Simulation summary

compound	space group	case	functional	result
Sn3GeO8	I-42m	-1.2% biaxial strain in the (001) plane	rigid-ion Morse (force field)	strain energy per atom 5.409 meV/atom; average in-plane stress (σ_xx + σ_yy)/2 (tensile > 0) -6.533 GPa
Sc2SeTe2	-	freestanding sheet, -2.4% uniaxial strain in its plane, at right angles to a shortest lattice vector	MACE-MPA-0 (machine-learned potential)	strain energy per atom 3.606 meV/atom; in-plane uniaxial stress (+ tensile, − compressive) -1.712 N/m